Computed values

## OH-terminated amorphous SiO2 (4.1 OH nm⁻²), reaction [C2H3O2]* + Mo(cht)(CO)3 → [C2H3O2]Mo(cht)(CO)2* + CO (Mo(cht)(CO)3 = tricarbonyl(cycloheptatriene)molybdenum) at a full inhibitor layer of acetic acid (bound by AcOH + OH* → C2H3O2* + H2O; 3.4 per nm²), in-plane cell area 1.45 nm²
HSE06-D3(BJ)//r2SCAN+rVV10 results
remark: not checked against measurements; an unconfirmed saddle; one patch of a glass that a learned potential made; the slab has a lower form
transition-state level, with the zero of energy at the separated reactants: 0.87 eV
E_a from the adsorbed state: 1.64 eV

## OH-terminated amorphous Al2O3 (7.2 OH nm⁻²), reaction [C2H3O2]* + Mo(C6H6)2 → [C2H3O2]Mo(C6H6)* + C6H6 at a full inhibitor layer of acetic acid (bound by AcOH + OH* → C2H3O2* + H2O; 5.4 per nm²), less one molecule per cell,, in-plane cell area 1.11 nm²
r2SCAN+rVV10 results
remark: not checked against measurements; a lower path may exist; a structure isn't fully relaxed; from a constrained structure, not a true saddle; one patch of a glass that a learned potential made; the constraint may raise the top; the reference layer relaxed to a lower form; the slab has a lower form; the true top may be higher
transition-state level, with the zero of energy at the separated reactants: 1.70 eV

## β-Si3N4(0001) with 6.0 OH/nm² and 6.0 NH/nm², reaction Ru(tmm)(CO)3 → Ru(tmm)(CO)2* + CO (Ru(tmm)(CO)3 = tricarbonyl(trimethylenemethane)ruthenium) at a full inhibitor layer of (dimethylamino)trimethylsilane (bound by SiMe3(NMe2) + H* → SiC3H9* + C2H7N; 2.0 per nm²), in-plane cell area 1.50 nm²
HSE06-D3(BJ)//r2SCAN+rVV10 results
remark: not checked against measurements; a higher saddle may lie on the way; an unconfirmed saddle; the slab has a lower form
transition-state level, with the zero of energy at the separated reactants: 2.52 eV
E_a from the adsorbed state: 2.99 eV
change in transition-state energy due to the inhibitor (inhibited − uninhibited, most favorable site on each): 1.38 eV

## bare Ru(0001), reaction Hf(NMe2)4 → C8H23HfN4* + H* (by C-H scission; Hf(NMe2)4 = tetrakis(dimethylamido)hafnium) at a full inhibitor layer of C6H6 (bound by C6H6 → C6H6*; 2.5 per nm²), less one molecule per cell,, 1.57 nm² cell
optB88-vdW//r2SCAN+rVV10 results
remark: not checked against measurements; an unconfirmed saddle; the inhibitors move aside, over an unknown barrier
transition-state level, with the zero of energy at the separated reactants: -0.26 eV
E_a from the adsorbed state: 0.70 eV
change in transition-state energy due to the inhibitor (inhibited − uninhibited, most favorable site on each): 2.46 eV

## clean W(110), reaction MoCl5 → MoCl4* + Cl* at a full inhibitor layer of acetic acid (bound by AcOH → C2H3O2* + ½ H2; 7.4 per nm²), less one molecule per cell,, in-plane cell area 1.48 nm²
optB88-vdW//r2SCAN+rVV10 results
remark: not checked against measurements; the inhibitors move aside, over an unknown barrier
transition-state level, with the zero of energy at the separated reactants: -0.56 eV
change in transition-state energy due to the inhibitor (inhibited − uninhibited, most favorable site on each): 5.43 eV

## clean Cu(111), reaction Hf(NEtMe)4 → C12H31HfN4* + H* (by C-H scission; Hf(NEtMe)4 = tetrakis(ethylmethylamido)hafnium) at a full inhibitor layer of butylphosphonic acid (bound by BuPO3H2 → PC4H10O3* + ½ H2; 5.4 per nm²), in-plane cell area 1.48 nm²
r2SCAN+rVV10 results
remark: not checked against measurements; a surface atom is drawn up, over an unknown barrier; from a constrained structure, not a true saddle
transition-state level, with the zero of energy at the separated reactants: 3.59 eV
E_a from the adsorbed state: 4.19 eV
change in transition-state energy due to the inhibitor (inhibited − uninhibited, most favorable site on each): 4.92 eV

## clean Mo(110), reaction Mo(NtBu)2(NMe2)2 → Mo(NtBu)(NMe2)2* + NtBu* (Mo(NtBu)2(NMe2)2 = bis(tert-butylimido)bis(dimethylamido)molybdenum) at a full inhibitor layer of ethanol (bound by EtOH → C2H5O* + ½ H2; 5.9 per nm²), in-plane cell area 1.54 nm²
r2SCAN+rVV10 results
remark: not checked against measurements; a structure isn't fully relaxed; from a constrained structure, not a true saddle; the inhibitors move aside, over an unknown barrier
transition-state level, with the zero of energy at the separated reactants: 4.05 eV
E_a from the adsorbed state: 4.82 eV
change in transition-state energy due to the inhibitor (inhibited − uninhibited, most favorable site on each): 8.88 eV

## OH-terminated amorphous TiO2 (4.1 OH nm⁻²), reaction O-H* + TiCl4 → O-TiCl3* + HCl at a full inhibitor layer of butanethiol (bound by BuSH + OH* → C4H9S* + H2O; 2.7 per nm²), in-plane cell area 1.46 nm²
ωB97M-V//r2SCAN+rVV10 results
remark: not checked against measurements; an unconfirmed saddle; one patch of a glass that a learned potential made
transition-state level, with the zero of energy at the separated reactants: -0.66 eV
E_a from the adsorbed state: 1.04 eV
change in transition-state energy due to the inhibitor (inhibited − uninhibited, most favorable site on each): 0.32 eV

## amorphous HfO2 with 6.7 OH per nm², reaction [C2H3O2]* + Hf(MeCp)2Me2 → Me* + [C2H3O2]Hf(MeCp)2Me* (Hf(MeCp)2Me2 = dimethylbis(methylcyclopentadienyl)hafnium) at a full inhibitor layer of acetic acid (bound by AcOH + OH* → C2H3O2* + H2O; 6.7 per nm²), 1.19 nm² cell
r2SCAN+rVV10 results
remark: not checked against measurements; from a constrained structure, not a true saddle; one patch of a glass that a learned potential made
transition-state level, with the zero of energy at the separated reactants: 1.22 eV
E_a from the adsorbed state: 2.06 eV